Computed values

antipolar o-ZrO2 (100) film (Pbca, freestanding, 6 cation layers thick), Miller indices referred to a 10.1 × 5.3 × 5.1 Å cell, NH substituted for O, 1 per 27 Å² surface cell on each side by PBEsol on r²SCAN+rVV10 geometries (remark: not checked against measurements) -> surface energy (mean of both faces, relative to the crystal and free NH3 and H2O at 0 K) 2.52 J m⁻², relative energy (references: monoclinic P21/c bulk, free NH3 and free H2O, 0 K) 744.1 meV per cation, energy of the parent bulk crystal relative to the bulk monoclinic (P21/c) phase 41.0 meV per cation, formation energy per NH replacing one O of the pristine slab, using NH3 and producing H2O (negative if favorable) 1.336 eV
freestanding HfO2 membrane with (100) faces and 6 cation layers, derived from the centrosymmetric Pbcn polymorph, 1 oxygen per 30 Å² of each face exchanged for 2 fluorine apiece, indices for lattice parameters 4.9, 5.7 and 5.2 Å by HSE06 on r²SCAN+rVV10 geometries (remark: not checked against measurements) -> surface energy (mean of both faces, relative to the crystal and free HF and H2O at 0 K) 0.47 J m⁻², relative energy (references: monoclinic P21/c bulk, free HF and free H2O, 0 K) 209.2 meV per cation, energy of the parent bulk crystal relative to the bulk monoclinic (P21/c) phase 65.5 meV per cation, reaction energy ΔEr of the pristine film with HF, releasing H2O, per O replaced by 2 F (negative if favourable) -2.736 eV, magnitude of the vacuum-level step across the film 0.00 eV, ionisation energy minus that of the adsorbate-free film (taken from the bulk valence band edge, mean of both sides) 0.78 eV
freestanding Hf0.5Zr0.5O2 membrane with (110) faces and 6 cation layers, derived from the centrosymmetric Pbcn polymorph, indexing cell: 5.0 × 5.7 × 5.2 Å, cation order: alternating Hf/Zr planes, adsorbates: none by PBEsol on r²SCAN+rVV10 geometries (remark: not checked against measurements) -> surface energy (mean of both faces) 1.41 J m⁻², energy with respect to the bulk monoclinic (P21/c) phase 434.8 meV per cation, energy of the parent bulk crystal relative to the bulk monoclinic (P21/c) phase 146.6 meV per cation, magnitude of the vacuum-level step across the film 0.01 eV